Simulation summary

LDA on r2SCAN+rVV10 geometries gives a polar o-phase (Pca21) Hf0.5Zr0.5O2 (011) film with 8 layers of metal ions and vacuum on both sides (c-axis polarization, alternating hafnium and zirconium planes, NH3 uptake of 1 per 37 Å² per side) (remark: not checked against measurements; includes the effect of the field from its faces' net charge; it may have no barrier to the lower form; rough, as the bare film leaves this phase; only metastable) a ΔE per adsorbed NH3 with respect to the clean film (negative when adsorption is favored) of -0.723 eV.
PBEsol on r2SCAN+rVV10 geometries gives a free-standing (011) film of 8 cation layers cut from polar orthorhombic (Pca21) HfO2 (polar axis c, at +3% biaxial strain, with 1 × (OH⁻ added on the positive face and H⁺ added on the negative face) per 39 Å² cell) (remark: not checked against measurements; rough, as the bare film leaves this phase) a H2O uptake energy of the bare film, normalised to the number of charge pairs placed on its faces (negative if favourable) of -0.963 eV.
r2SCAN+rVV10 gives a polar o-phase (Pca21) ZrO2 (101) film with 8 layers of metal ions and vacuum on both sides (polar axis c, in-plane lattice relaxed, with areas as cut, with 1 × (OH⁻ added on the positive face and H⁺ added on the negative face) per 37 Å² cell) (remark: not checked against measurements; rough, as the bare film leaves this phase) a H2O uptake energy of the bare film, normalised to the number of charge pairs placed on its faces (negative if favourable) of -3.283 eV.